Simulation summary

compound & case & functional & remark & calculated band gap (counting any defect levels) [eV] \\
\hline
zb-GaN:Mg,W with Mg on 25% and W on 8.33% of cation sites & zero stress, one Ga$_{32}$Mg$_{12}$W$_4$N$_{48}$ special quasirandom structure (SQS) & HSE06 on r2SCAN+rVV10 geometries & this method missed its lab check & 2.16 \\
NaCl-type ZnO with 8.33% Li and 8.33% B substitution on the cation sublattice & zero stress, one Zn$_{40}$Li$_4$B$_4$O$_{48}$ special quasirandom structure (SQS) & DFT-r2SCAN & the same calculation in HSE06 missed its lab check & 1.86 \\
ferroelectric orthorhombic Hf$_{0.5}$Zr$_{0.5}$O$_2$ (space group Pca21) with 1.56% of the anion sites occupied by Se & zero stress, one Hf$_{16}$Zr$_{16}$O$_{63}$Se special quasirandom structure (SQS) & DFT-HSE06 & not checked against measurements & 4.35 \\